{"compound": "wurtzite AlN with Zn on 4.17% of the cation sites and Si on 4.17% of the cation sites", "system": "stress-free, one quasi-random Al44Zn2Si2N48 cell", "method": "DFT-LDA", "remark": "the same calculation in r2SCAN+rVV10 missed its lab check", "k_t² [%]": 7.3}
{"compound": "wurtzite-type GaN", "system": "(0001) film, equibiaxial strain +2% (tensile positive)", "method": "GGA-PBEsol", "remark": "not checked against measurements", "k_t² [%]": 2.7}
{"compound": "wurtzite AlN with 16.7% Gd on the cation sublattice", "system": "(0001) film, εxx = εyy = -3%, single SQS cell (Al₄₀Gd₈N₄₈)", "method": "r²SCAN", "remark": "the same calculation in r2SCAN+rVV10 missed its lab check", "k_t² [%]": 2.6}
{"compound": "wurtzite-type AlN with calcium substituted on 16.7% and zirconium on 16.7% of the cation sites", "system": "(0001) film, εxx = εyy = +2%, single SQS cell (Al₃₂Ca₈Zr₈N₄₈)", "method": "r²SCAN+rVV10", "remark": "this method missed its lab check", "k_t² [%]": 18.2}
{"compound": "w-AlN:B with B at 25% of cation sites, filling adjacent (0001) cation layers successively", "system": "relaxed lattice, Al₃₆B₁₂N₄₈ simulation cell", "method": "r²SCAN+rVV10", "remark": "this method missed its lab check", "k_t² [%]": 5.3}
{"compound": "wurtzite GaN with 33.3% In on the cation sublattice", "system": "(0001) film, εxx = εyy = -1%, single SQS cell (Ga₃₂In₁₆N₄₈)", "method": "r²SCAN", "remark": "not checked against measurements", "k_t² [%]": 1.7}
{"compound": "wurtzite-type AlN with indium substituted on 4.17% and lutetium on 4.17% of the cation sites", "system": "stress-free, Al₄₄In₂Lu₂N₄₈ SQS supercell, one configuration", "method": "HSE", "remark": "the same calculation in r2SCAN+rVV10 missed its lab check", "k_t² [%]": 7.7}
{"compound": "wurtzite GaN with Sc on 37.5% of the cation sites", "system": "stress-free, one quasi-random Ga30Sc18N48 cell", "method": "r²SCAN+rVV10", "remark": "not checked against measurements", "k_t² [%]": 11.7}
{"compound": "wurtzite GaN carrying Mg on the cation sublattice at 2.08% site occupancy and O on the anion sublattice at 2.08% site occupancy", "system": "stress-free, Ga₄₇MgN₄₇O SQS supercell, one configuration", "method": "DFT-LDA", "remark": "not checked against measurements", "k_t² [%]": 1.8}
{"compound": "wurtzite Al₀.₈₃Sc₀.₁₇N with 2.08% In on the cation sublattice", "system": "stress-free, Al₃₉Sc₈InN₄₈ SQS supercell, one configuration", "method": "r²SCAN", "remark": "the same calculation in r2SCAN+rVV10 missed its lab check", "k_t² [%]": 10.7}
{"compound": "wurtzite GaN with La on 33.3% of the cation sites", "system": "(0001) film at +1% biaxial strain, one quasi-random Ga32La16N48 cell", "method": "r²SCAN", "remark": "not checked against measurements", "k_t² [%]": 2.8}
{"compound": "hexagonal wurtzite Ga₀.₇₅Sc₀.₂₅N with compensating cation and N vacancies at sublattice site fractions of 4.17% and 4.17% respectively", "system": "stress-free, Ga₃₄Sc₁₂N₄₆ SQS supercell, one configuration", "method": "DFT-LDA", "remark": "not checked against measurements", "k_t² [%]": 2.3}
{"compound": "wurtzite Al₀.₇₅Sc₀.₂₅N with 16.7% La on the cation sublattice", "system": "(0001) film, εxx = εyy = +1%, single SQS cell (Al₂₈Sc₁₂La₈N₄₈)", "method": "GGA-PBEsol", "remark": "the same calculation in r2SCAN+rVV10 missed its lab check", "k_t² [%]": 17.7}
{"compound": "wurtzite GaN with Mg on 4.17% of the cation sites and Hf on 4.17% of the cation sites", "system": "stress-free, one quasi-random Ga44Mg2Hf2N48 cell", "method": "r²SCAN+rVV10", "remark": "not checked against measurements", "k_t² [%]": 2.4}
{"compound": "wurtzite AlN with 16.7% Lu on the cation sublattice", "system": "stress-free, Al₄₀Lu₈N₄₈ SQS supercell, one configuration", "method": "HSE", "remark": "the same calculation in r2SCAN+rVV10 missed its lab check", "k_t² [%]": 11.4}
{"compound": "wurtzite AlN with hafnium substituted on 18.8% of cation sites and a compensating cation-vacancy concentration of 6.25% of cation sites", "system": "stress-free, Al₃₆Hf₉N₄₈ SQS supercell, one configuration", "method": "HSE", "remark": "the same calculation in r2SCAN+rVV10 missed its lab check", "k_t² [%]": 21.5}
{"compound": "wurtzite AlN with 16.7% La on the cation sublattice", "system": "stress-free, Al₄₀La₈N₄₈ SQS supercell, one configuration", "method": "HSE", "remark": "the same calculation in r2SCAN+rVV10 missed its lab check", "k_t² [%]": 3.9}
{"compound": "wurtzite AlN with Sr on 12.5% of the cation sites and Zr on 12.5% of the cation sites", "system": "stress-free, one quasi-random Al36Sr6Zr6N48 cell", "method": "GGA-PBEsol", "remark": "the same calculation in r2SCAN+rVV10 missed its lab check", "k_t² [%]": 7.5}
{"compound": "wurtzite Ga₀.₇₅Sc₀.₂₅N with 4.17% Lu on the cation sublattice", "system": "stress-free, Ga₃₄Sc₁₂Lu₂N₄₈ SQS supercell, one configuration", "method": "HSE", "remark": "not checked against measurements", "k_t² [%]": 8.4}
{"compound": "wurtzite-type GaN with magnesium substituted on 25% and tin on 25% of the cation sites", "system": "stress-free, Ga₂₄Mg₁₂Sn₁₂N₄₈ SQS supercell, one configuration", "method": "HSE", "remark": "not checked against measurements", "k_t² [%]": 4.6}
{"compound": "wurtzite GaN with Sr on 4.17% of the cation sites and Ti on 4.17% of the cation sites", "system": "stress-free, one quasi-random Ga44Sr2Ti2N48 cell", "method": "DFT-LDA", "remark": "not checked against measurements", "k_t² [%]": 2.0}
{"compound": "wurtzite GaN with silicon substituted on 12.5% of cation sites and a compensating cation-vacancy concentration of 4.17% of cation sites", "system": "stress-free, Ga₄₀Si₆N₄₈ SQS supercell, one configuration", "method": "DFT-LDA", "remark": "not checked against measurements", "k_t² [%]": 2.0}
{"compound": "wurtzite GaN with germanium substituted on 6.25% of cation sites and a compensating cation-vacancy concentration of 2.08% of cation sites", "system": "stress-free, Ga₄₄Ge₃N₄₈ SQS supercell, one configuration", "method": "r²SCAN", "remark": "not checked against measurements", "k_t² [%]": 1.5}
{"compound": "wurtzite GaN with 16.7% Sc on the cation sublattice", "system": "(0001) film, εxx = εyy = 0%, single SQS cell (Ga₄₀Sc₈N₄₈)", "method": "DFT-LDA", "remark": "not checked against measurements", "k_t² [%]": 4.5}
{"compound": "wurtzite Al0.67Sc0.33N with Zn on 8.33% of the cation sites and Hf on 8.33% of the cation sites", "system": "stress-free, one quasi-random Al24Sc16Hf4Zn4N48 cell", "method": "GGA-PBEsol", "remark": "the same calculation in r2SCAN+rVV10 missed its lab check; functionals disagree widely", "k_t² [%]": 38.9}
{"compound": "wurtzite ZnO with 50% Mg on the cation sublattice", "system": "stress-free, Zn₂₄Mg₂₄O₄₈ SQS supercell, one configuration", "method": "DFT-LDA", "remark": "not checked against measurements", "k_t² [%]": 15.5}
{"compound": "wurtzite AlN with 8.33% La on the cation sublattice", "system": "(0001) film, εxx = εyy = 0%, single SQS cell (Al₄₄La₄N₄₈)", "method": "GGA-PBEsol", "remark": "the same calculation in r2SCAN+rVV10 missed its lab check", "k_t² [%]": 7.2}
{"compound": "wurtzite AlN with Mg on 16.7% of the cation sites and Ta on 8.33% of the cation sites", "system": "(0001) film at 0% biaxial strain, one quasi-random Al36Mg8Ta4N48 cell", "method": "r²SCAN", "remark": "the same calculation in r2SCAN+rVV10 missed its lab check", "k_t² [%]": 10.5}
{"compound": "wurtzite AlN with Ca on 16.7% of the cation sites and Si on 16.7% of the cation sites", "system": "stress-free, one quasi-random Al32Ca8Si8N48 cell", "method": "GGA-PBEsol", "remark": "the same calculation in r2SCAN+rVV10 missed its lab check; functionals disagree widely", "k_t² [%]": 4.8}
{"compound": "wurtzite Zn₀.₆₇Mg₀.₃₃O with zirconium substituted on 4.17% of cation sites and a compensating cation-vacancy concentration of 4.17% of cation sites", "system": "stress-free, Zn₂₈Mg₁₆Zr₂O₄₈ SQS supercell, one configuration", "method": "GGA-PBEsol", "remark": "not checked against measurements", "k_t² [%]": 15.8}
{"compound": "wurtzite AlN with 8.33% La on the cation sublattice", "system": "stress-free, Al₄₄La₄N₄₈ SQS supercell, one configuration", "method": "DFT-LDA", "remark": "the same calculation in r2SCAN+rVV10 missed its lab check", "k_t² [%]": 7.6}
{"compound": "wurtzite Al0.75Sc0.25N with Hf on 12.5% of the cation sites and compensating vacancies on 4.17% of the cation sites", "system": "stress-free, one quasi-random Al28Sc12Hf6N48 cell", "method": "GGA-PBEsol", "remark": "the same calculation in r2SCAN+rVV10 missed its lab check", "k_t² [%]": 29.8}